First-principles data

compound  symmetry  case  theory  remark  result
Sn3SiO8  Immm  neutral Sn vacancy (site 1 of 2), 36-atom cell, from the pure elements  DFT (PBEsol)  -  defect formation enthalpy ΔH_f 11.35 eV
monoclinic ScSbS3  P21/m  -  rVV10  -  mean atomic volume 23.8 Å^3/atom
cubic MnRuCoGa (110)  F-43m  6.1 Å film  PET-OMat-S (machine-learned potential)  -  γ_surf 2.04 J m⁻²
tetragonal ordered Ge0.2Si0.8 (001)  I41/amd  13.7 Å film, hydrogen-capped  hybrid DFT (HSE06)  -  E_vac − E_CBM 3.67 eV
L10 CoPt  P4/mmm  Ir substituting for Pt, 12.5% Ir  PBEsol+DMFT  -  largest long-lived d-shell local moment in the paramagnetic state 1.061 μ_B; highest instantaneous on-site magnetic moment of the d electrons 1.735 μ_B
PbCdZn2Se4  I-4  (100) surface, 12.2 Å film  hybrid DFT (HSE06)  doubtful: the cells may differ in a second way, such as a distortion that only some of them made, so their differences needn't come from the stated change  calculated band-gap energy 1.63 eV
LiSc2NbO6  R3  Ti substituting for Nb, 1 in 4  BEEF-vdW  -  net magnetic moment of the simulation cell (spin only) 0.998 μ_B
tetragonal SrTiO3  I4/mcm  Ru-for-Sr substitution (Ru_Sr), 1 in 8  hybrid DFT (HSE06)  -  energy of substitution 8.01 eV